* rhombohedral InF3(11-20) covered by tetragonal Ba2ZrO4(001): r2SCAN+rVV10 work of separation 0.709 J/m2, shortest interatomic distance across the interface 2.03 Å, interface dipole potential -2.20 eV
* cubic Y2O3(110) covered by orthorhombic CaPtO3(110): r2SCAN+rVV10 work of separation 2.66 J/m2, shortest interatomic distance across the interface 2.02 Å, interface dipole potential 1.34 eV